First-principles data

PBEsol+DMFT gives ordered VSi0.5Ge0.5 in Pmc21, no. 26 a largest lasting moment of a d shell in the paramagnet of 0.609 μB, a largest instantaneous moment of a d shell of 1.971 μB and a mass enhancement of the quasiparticles of 1.638.
DFT (PBEsol) gives scheelite-type LuVO4 in I41/a (-3.6% biaxial strain in the (110) plane, other dimensions held) (remark: doubtful) a hole mass (harmonic mean over directions) of 1.719 m_e.